## GaScCa$_{2}$S$_{5}$ (space group Cmc2$_{1}$, orthorhombic)
r²SCAN results
frequency of the most intense IR-active phonon: 241 cm-1
integrated intensity of the strongest infrared absorption band: 779 km/mol
total infrared absorption intensity: 4556 km/mol
largest ω$_{LO}$ among the polar modes: 423 cm-1

## Ru$_{2}$CaBa$_{3}$O$_{9}$ (space group P$\bar{3}$m1, trigonal)
PBEsol+U results
frequency of the most intense IR-active phonon: 519 cm-1
integrated intensity of the strongest infrared absorption band: 4337 km/mol
total infrared absorption intensity: 19481 km/mol
largest ω$_{LO}$ among the polar modes: 758 cm-1

## VO$_{2}$ (space group I4/m, tetragonal)
r2SCAN+U and HSE06 results
frequency of the most intense IR-active phonon: 471 cm-1
integrated intensity of the strongest infrared absorption band: 1645 km/mol
total infrared absorption intensity: 4921 km/mol
largest ω$_{LO}$ among the polar modes: 849 cm-1

## MgScO$_{4}$B (space group Pmc2$_{1}$, orthorhombic)
r²SCAN results
frequency of the most intense IR-active phonon: 1210 cm-1
integrated intensity of the strongest infrared absorption band: 1068 km/mol
total infrared absorption intensity: 6254 km/mol
largest ω$_{LO}$ among the polar modes: 1424 cm-1

## HfPdSr$_{2}$O$_{6}$ (space group P2$_{1}$/c, monoclinic)
r²SCAN results
frequency of the most intense IR-active phonon: 570 cm-1
integrated intensity of the strongest infrared absorption band: 2421 km/mol
total infrared absorption intensity: 11996 km/mol
largest ω$_{LO}$ among the polar modes: 736 cm-1

## Ta$_{2}$LaSrO$_{3}$N$_{3}$ (space group P1, triclinic)
r²SCAN results
frequency of the most intense IR-active phonon: 636 cm-1
integrated intensity of the strongest infrared absorption band: 2775 km/mol
total infrared absorption intensity: 22250 km/mol
largest ω$_{LO}$ among the polar modes: 964 cm-1

## AlAgGeSe$_{4}$ (space group I$\bar{4}$, tetragonal)
r2SCAN+rVV10 and r2SCAN results
frequency of the most intense IR-active phonon: 365 cm-1
integrated intensity of the strongest infrared absorption band: 573 km/mol
total infrared absorption intensity: 1528 km/mol
largest ω$_{LO}$ among the polar modes: 383 cm-1

## NdTeCl (space group P4/nmm, tetragonal)
r2SCAN+rVV10 and r2SCAN results
frequency of the most intense IR-active phonon: 149 cm-1
integrated intensity of the strongest infrared absorption band: 296 km/mol
total infrared absorption intensity: 729 km/mol
largest ω$_{LO}$ among the polar modes: 249 cm-1